Simulation summary

Ti3SiN2 in P63/mmc | hybrid DFT (HSE06) | mean density of states in a window of roughly ±0.4 eV centred on E$_F$ 0.282 states/eV per atom
Be2SnSiSb4 in I-4 | DFT (r2SCAN) | ΔE$_f$ 0.0 eV atom⁻¹
Ga$_6$PSb$_5$ in Pmm2, $\mathrm{Sb_{i}}^{0}$, vs. pure elements, 24 atoms/cell | MACE-MPA-0 (machine-learned potential) | energy of formation 2.5 eV
VSnS$_4$ in P2/c, $\mathrm{S_{Sn}}^{0}$, periodic cell with 24 atoms | DFT (r2SCAN) | mean density of states in a window of roughly ±0.4 eV centred on E$_F$ 0.273 states/eV per atom | spin polarization near E$_F$ 72.31 % | total spin moment m$_s$ of the cell 3.982 μB | maximum site-projected spin moment 1.389 μB